DFT results

We ran TASK on r2SCAN geometries on the P42/mnm phase of SnO₂ in which bismuth substitutes for 2.08% of the tin atoms (5.7×10²⁰ dopants per cm³) (periodic dopants in the neutral charge state, lattice vectors of the r2SCAN-relaxed undoped host, spin-orbit effects omitted) (remark: not checked against measurements; one dopant per cell can't show mixed charge states) and found that its number of free carriers per dopant in the host's bands is 0.00.
We ran HISS on antisite As on the Ga sublattice (As_Ga) in GaAs (net magnetization 1 μB (q = +1), 0 μB (q = 0)) (remark: this level is far from its measurements; such barriers missed their lab check, and real ones can be far lower) and found that its classical capture barrier from the configuration-coordinate curves (electron capture at charge +1) is 0.54 eV, its Marcus capture barrier (electron capture at charge +1) is 0.55 eV, its classical capture barrier from the configuration-coordinate curves (hole capture at charge 0) is 2.26 eV and its Marcus capture barrier (hole capture at charge 0) is 1.63 eV.
When TiCl₄ on the Ru(0001) surface covered by one monolayer of H occupying fcc threefold hollows (undissociated, 0.99 molecules/nm²) is calculated with vdW-DF2 (remark: not checked against measurements), the adsorption energy (negative if bound) is -0.41 eV.
When Pt substituting for Ga (Pt_Ga) in GaN (charge 0, spin 3/2, about C3v symmetry, nucleus: Pt with 4 N at 2.09 to 2.10 Å, part of the defect and with the most spin) is calculated with DD-PBE0 on HSE06 geometries (remark: transition-metal guests' couplings missed their lab check; the orbital term is left out, and may be large), the axial ¹⁹⁵Pt hyperfine coupling b (A∥ = a + 2b) is 2.29 MHz.
When SiCl2N(CH3)2 adsorbed on Si-terminated hexagonal MoSi2(10-11) is calculated with rev-vdW-DF2, the shortest bond from adsorbate N to surface Si is 2.02 Å, the shortest bond from adsorbate Si to surface Mo is 2.50 Å, the shortest bond from adsorbate Si to surface Si is 2.75 Å, the C-N bond length within the adsorbate is 1.49 Å, the N-Si bond length within the adsorbate is 1.94 Å and the longest Si-Cl bond length within the adsorbate is 2.14 Å.
We ran LAK ΔSCF on r2SCAN geometries on a metal with a share of the trapped electrons at an O vacancy (charge 0) in amorphous Ga2O3 (remark: not checked against measurements; a learned potential made the glass; some sites include a lasting rearrangement of the glass) and found that its core-level Ga 2p binding-energy shift (relative to its element's mean in the defect-free film, mean over 33 sites where that is Ga) is -0.30 eV, its core-level Ga 2p binding-energy shift (relative to its element's mean in the defect-free film, lowest of 33 sites where that is Ga) is -0.96 eV, its core-level Ga 2p binding-energy shift (relative to its element's mean in the defect-free film, highest of 33 sites where that is Ga) is 0.29 eV, its scatter (1σ) of the core-level Ga 2p binding-energy shift (over 33 sites where that is Ga) is 0.32 eV, its core-level Ga 2p binding-energy shift (relative to its element's mean in the defect-free film, mean over the 22 sites where it's bonded to 3 O) is -0.25 eV and its core-level Ga 2p binding-energy shift (relative to its element's mean in the defect-free film, mean over the 10 sites where it's bonded to 4 O) is -0.39 eV.
We ran RPBE//rev-vdW-DF2 on VBr3 (space group R-3) (remark: open d shells are described poorly without a U; only collinear orders in a small cell were searched) and found that its net magnetic moment per formula unit is 2 μB and its largest atomic moment is 1.96 μB.
When H trapped at a vacancy in Al (space group Fm3̄m) (H coordination: 3 Al, incl. E_f(vacancy), H source: H₂ gas) is calculated with RPBE on rescaled r2SCAN geometries (remark: not checked against measurements), the solution energy (without zero-point energy) is 1.11 eV and the solution energy (with zero-point energy from r2SCAN) is 1.14 eV.
We ran DD-r2SCAN on a missing Al atom (v_Al) in alpha-Al₂O₃ (net magnetization 1 μB (q = -2), 0 μB (q = -3)) (remark: such values missed their lab check) and found that its relaxation energy (charge -2, from the geometry of charge -3) is 1.58 eV, its Huang Rhys factor (charge -2, from the geometry of charge -3) is 23, its effective phonon energy (charge -2, along the -2/-3 configuration coordinate) is 62 meV, its relaxation energy (charge -3, from the geometry of charge -2) is 1.71 eV, its Huang Rhys factor (charge -3, from the geometry of charge -2) is 23 and its effective phonon energy (charge -3, along the -2/-3 configuration coordinate) is 68 meV.
When the gas-phase reaction AlH2(iPr) → AlH + C3H8 is calculated with CCSD(T)//PBE0-D3(BJ) (remark: not checked against measurements), the activation enthalpy at 298 K (one step) is 231.6 kJ/mol.
We ran transition-state theory on optB88-vdW//r2SCAN+rVV10 on RuO4 adsorbed on a full inhibitor layer of HCOOH (bound by HCOOH + NH2* → CHO2* + NH3; 4.3 per nm²) on a-Si₃N₄ surface bearing 4.3 NH₂ groups and 4.3 NH groups per nm² (supercell area of 1.16 nm²) (remark: not checked against measurements; one patch of a glass that a learned potential made; the slab has a lower form; with estimated vibrations) and found that its Arrhenius activation energy of molecular desorption (250 °C) is 0.48 eV, its log10 of the rate constant of molecular desorption in s⁻¹ (150 °C) is 9.6, its log10 of the rate constant of molecular desorption in s⁻¹ (250 °C) is 10.8 and its log10 of the rate constant of molecular desorption in s⁻¹ (350 °C) is 11.5.
We ran HSE06-D3(BJ)//r2SCAN+rVV10 on the reaction H* + H* → H2(g) (recombinative desorption) at two neighbouring atoms of a step's edge (Ge-H and Ge-H) on Si(001)-(2×1):H with non-rebonded SB steps (surface supercell of 4.73 nm²) (remark: r2SCAN+rVV10 missed its lab check on barriers; a spin crossing wasn't calculated; a state with two lone dangling bonds may have a lower, spin-polarized form; includes a rearrangement after desorption) and found that its overall barrier (largest rise from any state to a later one, desorption included) is 1.92 eV.
We ran PBEsol on r2SCAN geometries on the Sn interstitial (Snᵢ) in TiAlN₂ (space group I4₁/amd) (chemically ordered alloy) (remark: not checked against measurements; a lower, disordered structure isn't counted; it pushes an atom of Al off its site) and found that its solution energy (against bulk Sn) is 14.00 eV.
We ran rev-vdW-DF2 on Mo_i within the layer of freestanding monolayer MoS₂ (2H phase) under a biaxial tensile strain of 2% and found that its most stable charge with Fermi level in mid gap is 0.00 e.
When the elementary step CN_ads → C_ads + N_ads at the Si-terminated NiSi₂(111) surface is calculated with optB88-vdW//rev-vdW-DF2 (remark: not checked against measurements), the reaction energy (each species adsorbed separately) is 1.84 eV.
When an O atom (bonded to 1 In and 2 Ga; 2.37 Å from the defect) at an O vacancy holding one H (charge -1; as H on metal; the missing O was bonded to 2 In, 1 Ga and 1 Zn; nearest metals Zn at 1.7 Å, Ga at 1.7 Å, In at 2.0 Å, In at 2.3 Å and Zn at 3.2 Å) in a-InGaZnO₄ obtained at a quenching rate of 3 K ps⁻¹ is calculated with LAK on r2SCAN geometries (remark: such values missed their lab check; a learned potential made the glass; it may ionize in a larger cell; metals trap two of the electrons, and in HSE06 such forms are almost never as stable as charge +1), the quadrupole coupling C_Q of ¹⁷O is 3.43 MHz.
When the reaction of OH⁻ with Ge(OSiH₃)(SiH₃)₂-SiH₃ in water, breaking the Ge–Si bond (cluster model of native-oxide-covered SiGe) (3 additional explicit water molecules, 1 M etchant, associative mechanism) is calculated with ωB97M-V/SMD//B3LYP-D4 (remark: this method missed its lab check; the change with temperature is unreliable; rough, as its top isn't a saddle; ωB97M-V's barriers for Ge and SiGe are far above those from measured etch rates), the Gibbs energy barrier at 80 °C (largest rise from the reactants or any minimum reached first) is 102.7 kJ/mol and the log10 of the Eyring rate per bond in s⁻¹ (80 °C, 1 mol/L of etchant) is -2.3.
We ran r2SCAN+rVV10 on a free-standing (010) film of 8 cation layers cut from antipolar orthorhombic (Pbca) ZrO2 (indexed on a 10.1 × 5.3 × 5.1 Å cell, bare) (remark: not checked against measurements; the k-mesh can miss a band edge) and found that its electron affinity (from the bulk band edge, mean of both faces) is 4.58 eV.
We ran RPBE on Ir on Ta's site in Ta (space group Im-3m) (remark: the same calculation in PBEsol missed its lab check) and found that its isotropic principal value of the elastic dipole (positive if it expands the crystal) is -6.5 eV.
When interstitial H in amorphous In-Ga-O with an In/Ga atomic ratio of 1/1 (structure 6, 180 atoms per cell) is calculated with HISS + transition-state theory with r2SCAN prefactors (remark: a learned potential made the glass; the activation energy is too high, to judge by measurements), the activation energy of the defect's diffusivity (charge +1, 100 to 400 °C) is 1.50 eV and the log10 of the diffusivity's Arrhenius prefactor in cm²/s (charge +1, 100 to 400 °C) is -1.4.
We ran LAK on r2SCAN geometries on an O atom (bonded to 1 In, 2 Ga and 1 Zn at 1.84 to 2.30 Å) in amorphous phase of In-Ga-Zn-O with 1:2:1 cation stoichiometry (quenched, defect-free, sample ID 1) (remark: such values missed their lab check; a learned potential made the glass; the sign means little, as η is near 1) and found that its quadrupole coupling C_Q of ¹⁷O is 3.52 MHz.
When a C atom (bonded to 3 H and Si; one of 3 alike) of intact adsorbed SiMe3Cl on clean AlN(101̄0) surface (coverage = 1.08/nm2) is calculated with PBEsol ΔSCF on r2SCAN+rVV10 geometries (remark: not checked against measurements; at best metastable, as a reacted form is lower), the core-level C 1s binding-energy shift (relative to C bonded to 3 H and Si in gaseous SiMe3Cl) is -0.51 eV.
When vacancy-mediated Ge diffusion on the Si sublattice in MnP-type NiSi (space group Pnma) (path: the lowest for long-range travel along one line) is calculated with GGA-PBEsol (remark: a rival form or path lies close; not checked against measurements), the migration volume (positive if pressure raises the barrier) is 5.1 Å³, the slope of the migration barrier with tensile biaxial strain in the (001) plane is -82 meV/% and the slope of the migration barrier with tensile strain under uniaxial stress along [100] is -57 meV/%.
We ran B2GP-PLYP-D3(BJ)//ωB97X-D3(BJ) on gaseous Nb(OEt)4⁻ (singlet, anion of: tetraethoxoniobium) and found that its electronic energy of the triplet relative to the singlet is 0.58 eV.
When a C atom (in C5MoO5; bonded to O and Mo, and to 3 Co of the surface; one of 2 alike) of reacted Mo(CO)6 (split into C5MoO5 (on Co) and CO (on Co)) on adsorbate-free Co (0001) facet (coverage = 1.19/nm2) is calculated with RPBE ΔSCF on r2SCAN+rVV10 geometries (remark: not checked against measurements; other products may be lower), the core-level C 1s binding-energy shift (relative to C bonded to O and Mo in gaseous hexacarbonylmolybdenum, after adding the adsorbate-free surface's work function) is -3.15 eV.
When the gas-phase dissociative electron attachment e⁻ + CH2FCHF → CH2FCH + F⁻ (parent molecule: 1,2-difluoroethyl radical) is calculated with PBE0-D3(BJ)//ωB97X-D3(BJ) (remark: not checked against measurements; a ground state's spin is unsure), the thermochemical threshold energy at 0 K is 1.95 eV.
When Li on Sn's site in rutile SnO2 (space group P42/mnm) (charge -3, no free-carrier scattering, 1e20 defects/cm³) is calculated with HSE06 (partly with r2SCAN force constants) + T-matrix and Boltzmann transport (remark: the same calculation in r2SCAN missed its lab check on dopants that give free carriers; the defect's scattering is probably a little low), the mean phonon-defect scattering rate from the force-constant change alone (1.5 THz) is 20 ns⁻¹, the mean phonon-defect scattering rate from the force-constant change alone (2 THz) is 88 ns⁻¹, the mean phonon-defect scattering rate from the force-constant change alone (3 THz) is 85 ns⁻¹, the mean phonon-defect scattering rate from the force-constant change alone (4 THz) is 95 ns⁻¹, the mean phonon-defect scattering rate from the force-constant change alone (6 THz) is 150 ns⁻¹ and the mean phonon-defect scattering rate from the force-constant change alone (8 THz) is 110 ns⁻¹.
When an O atom (bonded to 2 In and 2 Zn; 3.91 Å from the defect) at an O vacancy holding one H (charge +1; as H on metal; the missing O was bonded to 1 In, 1 Ga and 2 Zn; nearest metals Zn at 1.6 Å, In at 2.0 Å, Ga at 2.5 Å, Zn at 3.1 Å and Zn at 3.3 Å) in amorphous phase of In-Ga-Zn-O with 1:1:2 cation stoichiometry is calculated with LAK on r2SCAN geometries (remark: such values missed their lab check; a learned potential made the glass; includes a lasting rearrangement of the glass), the quadrupole coupling C_Q of ¹⁷O is -1.89 MHz.
When CH₂Cl⁺ formation from gaseous CH₂FCl⁺ by neutral loss of F is calculated with ωB97M-V//ωB97X-D3(BJ) (remark: not checked against measurements), the dissociation energy at 0 K is 1.88 eV.
When the reaction AlCl2* + F* + HCl(g) → AlCl3* + HF(g) at a top Al atom (originally bonded to 5 F) on (112̄0) facet of α-AlF₃ (cell area 1.39 nm²) is calculated with rev-vdW-DF2//r2SCAN+rVV10 (remark: not checked against measurements; a state may be metastable), the reaction energy of the ligand's uptake is 0.96 eV.
We ran harmonic transition-state theory on r2SCAN+rVV10//rev-vdW-DF2 on the dissociation of adsorbed CH₃C(O)CHC(CH₂)O into adsorbed CH₂C(O)CHC(CH₂)O and H on Rh(211) (remark: the same calculation in rev-vdW-DF2 missed its lab check on barriers; the slab's lower magnetic state isn't used) and found that its log10 of the forward rate constant in s⁻¹ (200 °C) is 8.8, its log10 of the forward rate constant in s⁻¹ (300 °C) is 9.5, its log10 of the forward rate constant in s⁻¹ (400 °C) is 9.9 and its log10 of the backward rate constant in s⁻¹ (300 °C, per site at unit coverages) is 5.6.
When the gas-phase reaction Si2H6 → SiH4 + SiH2 is calculated with ωB97M-V//PBE0-D3(BJ) (remark: this method missed its lab check), the reaction enthalpy at 298 K is 217.2 kJ/mol.